Calculated properties

IrGaGe₂(110) slab (Cmcm), 10.7 Å slab; HSE06 hybrid DFT (remark: doubtful: it includes the strain energy of another functional's geometry); surface energy per unit area: 1.31 J m-2
spinel Mg₂GeO₄, Ag_Mg defect, 1/16 substitution; r2SCAN meta-GGA; substitution energy E_sub: 7.18 eV